Simulation summary

TASK gives HgSSe2Zn2 in I-4m2, tetragonal an electron band mass of 0.14 m_0.
DFT-LDA gives a two-dimensional crystal of CdPSSe2 in C2/m, monoclinic (2 layers) an electron band mass of 0.17 m_0.
GGA-PBEsol predicts that Mg4O5V in I4/m, tetragonal (remark: not the ground state) has an electron band mass of 0.35 m_0.
TASK gives Bi2CsLi5 in P3m1, trigonal an electron band mass of 0.24 m_0.
HLE16 gives As4Ga3In2P in Imm2, orthorhombic an electron band mass of 0.04 m_0.
r2SCAN meta-GGA predicts that BaMgS2 in Pnma, orthorhombic has an electron band mass of 0.50 m_0.
HSE06 hybrid DFT predicts that CaZnSi2N4 in I-4 has an electron band mass of 0.36 m_0.
WC predicts that ThTlAuSeS2 in Cmcm (remark: doubtful) has an electron band mass of 0.50 m_0.
r2SCAN meta-GGA predicts that CuMgO7P2 in C2/c, monoclinic has an electron band mass of 1.68 m_0.
GGA-PBEsol gives As2Cs2P in Fmmm, orthorhombic an electron band mass of 0.51 m_0.
GGA-PBEsol predicts that Ge8SSeSn4Te10 in Cm, monoclinic (remark: doubtful: the cells may differ in a second way, such as a distortion that only some of them made, so their differences needn't come from the stated change) has an electron band mass of 0.24 m_0.
r2SCAN+rVV10 predicts that Al5AsP3Sb in R3m, rhombohedral has an electron band mass of 0.33 m_0.